## BaSrMgP2 in Cmc21, temperature: 900, bands: hse06, carriers: electrons, doping: 19
phonons at Γ and the response to a field (r2SCAN+rVV10) results
static dielectric constant used in AMSET: 14.8
effective phonon energy for polar optical scattering: 32 meV

## ScNbSb in I4/mmm
r2SCAN results
net spin moment: 0.00 Bohr magnetons per atom

## Gd2InSbO7 in Imma
r2SCAN results
net spin moment: 0.00 Bohr magnetons per atom

## Ge2SeS in P21/m
r2SCAN's bands fitted to HSE06's (with spin-orbit coupling) results
band gap used in the calculation (HSE06 with spin-orbit coupling): 1.52 eV